r2SCAN+rVV10 predicts that tetragonal Sr₃P₂ in #122 (remark: without LO-TO splitting) has a highest zone-center phonon of 282 cm-1.
phonons alone in r2SCAN, at 300 K predicts that Sc2Mg12N3 in P3m1 has a mean free path of electrons at 300 K in r2SCAN, with any correction for spin-orbit coupling of 11.5 nm and a phonon-limited resistivity at 300 K in r2SCAN, with any correction for spin-orbit coupling of 23.16 μΩ cm.
r2SCAN+rVV10 predicts that rhombohedral In₄CdP₄Se (112̄3) in #160 (remark: may be polar) has a surface energy of 0.92 J/m2.
r2SCAN+rVV10 predicts that rhombohedral SnInI₃ in #161 has a volume of 43.7 Å³/atom.